First-principles data

Crystal  Symmetry  Case  Method  Remark  Result
cubic Rh6Al2B  Fm-3m, no. 225  (111) slab, 13.5 Å film  DFT (r2SCAN)  -  mean distance to the nearest neighbour 2.163 Å; distance between the film's outermost nuclei 11.21 Å; shortest distance between two atoms 1.990 Å
tetragonal Cu5Zn2Al  I4/mmm, no. 139  (100) slab, 9.3 Å film  DFT (r2SCAN)  -  mean distance to the nearest neighbour 2.520 Å; distance between the film's outermost nuclei 7.662 Å; shortest distance between two atoms 2.493 Å
cubic TaRu2Fe  Fm-3m, no. 225  (110) slab, 6.5 Å film  DFT (PBEsol)  -  mean distance to the nearest neighbour 2.577 Å; distance between the film's outermost nuclei 4.352 Å; shortest distance between two atoms 2.542 Å
orthorhombic Cs2PdBi2  Cmcm, no. 63  (010) slab, 15.1 Å film  hybrid DFT (HSE06)  -  mean distance to the nearest neighbour 3.130 Å; distance between the film's outermost nuclei 13.51 Å; shortest distance between two atoms 2.761 Å
hexagonal Zr3NiCu2Al3  P-62m, no. 189  (10-10) slab, 11.2 Å film  DFT (r2SCAN)  -  mean distance to the nearest neighbour 2.521 Å; distance between the film's outermost nuclei 9.863 Å; shortest distance between two atoms 2.467 Å
trigonal Ru5Co3  P3m1, no. 156  (11-20) slab, 5.3 Å film  DFT (PBEsol)  -  mean distance to the nearest neighbour 2.433 Å; distance between the film's outermost nuclei 3.855 Å; shortest distance between two atoms 2.305 Å
orthorhombic WVO4  Pbcn, no. 60  (010) slab, 5.5 Å film  DFT (r2SCAN)  not the ground state  mean distance to the nearest neighbour 1.827 Å; distance between the film's outermost nuclei 4.876 Å; shortest distance between two atoms 1.778 Å
Zr2Ni2In  Cmmm  (110) surface, 15.0 Å film  DFT (r2SCAN)  -  mean distance to the nearest neighbour 2.553 Å; distance between the film's outermost nuclei 13.60 Å; shortest distance between two atoms 2.435 Å
orthorhombic Fr2Se3  Cmc21, no. 36  (110) slab, 13.0 Å film  hybrid DFT (HSE06)  -  mean distance to the nearest neighbour 2.867 Å; distance between the film's outermost nuclei 12.16 Å; shortest distance between two atoms 2.351 Å
TaNiSi  R-3m  (11-20) surface, 3.9 Å film  DFT (r2SCAN)  -  mean distance to the nearest neighbour 2.333 Å; distance between the film's outermost nuclei 1.988 Å; shortest distance between two atoms 2.320 Å
trigonal BaSr2Ca4  P3m1, no. 156  (11-20) slab, 6.0 Å film  DFT (r2SCAN)  -  mean distance to the nearest neighbour 3.943 Å; distance between the film's outermost nuclei 4.960 Å; shortest distance between two atoms 3.734 Å
Fe5Ni6Cu  Cmmm  (010) surface, 10.5 Å film  DFT (PBEsol)  -  mean distance to the nearest neighbour 2.447 Å; distance between the film's outermost nuclei 8.833 Å; shortest distance between two atoms 2.423 Å
trigonal Zr2Ni3CuGa2  P3m1, no. 156  (11-20) slab, 6.1 Å film  DFT (r2SCAN)  -  mean distance to the nearest neighbour 2.473 Å; distance between the film's outermost nuclei 4.272 Å; shortest distance between two atoms 2.369 Å
tetragonal MgSc2Hf  P4/mmm, no. 123  (110) slab, 4.5 Å film  DFT (r2SCAN)  -  mean distance to the nearest neighbour 2.959 Å; distance between the film's outermost nuclei 2.210 Å; shortest distance between two atoms 2.921 Å
hexagonal SbSeCl  P63mc, no. 186  2D form, 2 layers  HSE06+D3  -  mean distance to the nearest neighbour 2.790 Å; height between the outermost atoms 9.582 Å; mean spacing of the layers 6.374 Å
rhombohedral YSc2Pd4In  R-3m, no. 166  (10-10) slab, 5.4 Å film  DFT (r2SCAN)  -  mean distance to the nearest neighbour 2.674 Å; distance between the film's outermost nuclei 4.305 Å; shortest distance between two atoms 2.546 Å